Within r²SCAN with semicore states, an O atom (bonded to 2 In, 1 Ga and 1 Zn at 1.82 to 2.62 Å) in amorphous In-Ga-Zn oxide (In:Ga:Zn = 3:1:2) (defect-free, quenched sample 6) (remark: such values missed their lab check; a learned potential made the glass) is found to have a ¹⁷O quadrupole coupling C_Q (eQV_zz/h) of 4.30 MHz.
Within DFT-r2SCAN, H on O's site in ZrSiO4 (I41/amd) is found to have a shortest H–Zr bond length, q = -1 of 1.94 Å and a displacement of H from the lattice site in charge state -1 of 1.07 Å.
Within transition-state theory on rev-vdW-DF2//r²SCAN+rVV10, the reaction Mo(NMe2)4 → Mo(NMe2)3* + NMe2* (Mo(NMe2)4 = tetrakis(dimethylamido)molybdenum) at a full inhibitor layer of (dimethylamino)trimethylsilane (bound by SiMe3(NMe2) → SiC5H14N* + ½ H2; 2.0 per nm²), less one molecule per cell, on clean (110) surface of molybdenum (1.54 nm² slab cell, gas phase at 10 Pa) (remark: not checked against measurements; with estimated vibrations) is found to have an activation energy of the reaction from the adsorbed state, from the local Arrhenius slope at 250 °C of 0.15 eV, a log10(k/s⁻¹) from the adsorbed state at 250 °C of 11.6, a log10(k_−1/s⁻¹) for the reverse step at 250 °C of 6.7 and a log10 of the reaction probability per impingement at T = 250 °C of 0.0.
The reaction Si-O + HF → Si-F + H-O of one molecule with one Si-O bond in CH2-bridged OSG (SiCOH) with CH2 at 25% of the bridging sites (modeled as Si32C16O48H32) (for one 1.62 Å Si–O bond selected for low product energy, attacked Si coordinated by 4 O, leaving O by 2 Si, Si–O–Si angle 162°) was studied in transition-state theory on r²SCAN+rVV10 (remark: not checked against measurements; the glass is a bond-switching model; may be several orders of magnitude too high; no tunnelling or back reaction), where its log10 of the rate constant in s⁻¹ from the pre-reaction complex at 25 °C equals -4.2 and its base-10 logarithm of the per-bond reaction rate in s⁻¹ under equilibrium with the gas phase (p = 1 bar, T = 25 °C) equals -4.8.
BH2* dissociation to BH* + H* at the (211) surface of iridium was studied in harmonic transition-state theory on RPBE//rev-vdW-DF2, where its log10 of the forward rate coefficient in s⁻¹ at 200 °C equals 13.0, its log10 of the forward rate coefficient in s⁻¹ at 300 °C equals 13.1, its log10 of the forward rate coefficient in s⁻¹ at 400 °C equals 13.1 and its lg(k_rev/s⁻¹) at 300 °C, site-normalised, unit coverages equals 5.5.
Within ωB97M-V//ωB97X-D3(BJ), gaseous SiMe2(iBu) (name: isobutyldimethylsilicon) (remark: not checked against measurements) is found to have a first vertical ionization energy of 6.90 eV, an adiabatic ionization energy of 5.78 eV, a vertical first electron affinity of 0.35 eV and an anion VDE of 1.53 eV.
The reaction In(C2H5)2* + F* → In vacancy + InF(C2H5)2(g) at a top In atom (originally bonded to 6 F) on (01-12) InF3 (A = 1.17 nm² per surface cell) was studied in RPBE//r²SCAN+rVV10 (remark: not checked against measurements; a state may be metastable), where its energy change on desorption of the etch product equals 1.31 eV.
Within ωB97X-D3(BJ), gaseous B(NH2)3⁺ (doublet, cation of: triaminoborane) is found to have a zero point energy (ZPE) of 2.253 eV.
An N atom (bonded to H and 2 Si) of intact adsorbed SiMe3(NHSiMe3) on bare Ru(0001) (coverage 0.99 per nm²) was studied in PBEsol ΔSCF on r²SCAN+rVV10 geometries (remark: not checked against measurements; at best metastable, as a reacted form is lower), where its core-level N 1s binding-energy shift (relative to N bonded to H and 2 Si in gaseous SiMe3(NHSiMe3), after adding the adsorbate-free surface's work function) equals -0.62 eV.
Within r²SCAN+rVV10, pyrrole adsorbed on bare β-Mo2N(001) (undissociated, 0.69 molecules/nm²) (remark: the surface is metastable, as it has a lower form) is found to have a shortest bond from adsorbate C to surface Mo of 2.24 Å, a shortest bond from adsorbate N to surface Mo of 2.26 Å, a largest change in C–N bond distance upon adsorption of 0.148 Å, a largest-magnitude change in C-C bond length on adsorption (signed) of 0.104 Å and a largest change in C–H bond distance upon adsorption of 0.014 Å.
An isolated 1.89 nm thick (110) slab of Rh-Al compound RhAl (Pm-3m, No. 221) (9-layer slab at 300 K, current in the [001] direction) was studied in PBEsol on rescaled r²SCAN geometries (remark: not checked against measurements), where its ballistic conductance per unit width G/W equals 13.2 G₀/nm, its ballistic conductance per unit area equals 0.541 ×10¹⁵ S/m², its specific ballistic conductance (G/A) divided by its bulk value equals 1.12 and its relative conductivity σ/σ_bulk (constant-τ approximation, same τ for both) equals 0.911.
Within PBEsol on r²SCAN+rVV10 geometries, a rutile cell of 8 TiO2 formula units in which germanium replaces 1 of the titanium atoms (film of Cm symmetry, (110) orientation, epitaxially clamped to MoO2, axes of the rutile aristotype, a ≤ b convention) (remark: this method missed its lab check; for one orientation of the dopants) is found to have an ε∞,aa of 6.05, an electronic dielectric constant ε∞ along b of 6.05 and an ε∞ along c of 7.69.